Simulation summary

Formula; Symmetry; System; Theory; Calculated bandgap [eV]
Cd4Zn3S5Te2; R3m; at 4.5 GPa; hybrid DFT (HSE06); 0.4
CsTiO6Cl; P312; -; B1WC; 2.8